Calculated properties

| compound | symmetry | method | result |
|---|---|---|---|
| AlBN2 | R3m | HSE06@PBE | computed smallest direct gap 5.365 eV |
| CuZr2Ti | No. 99 | vdW-DF3-opt2 | volume 18.2 A^3/atom |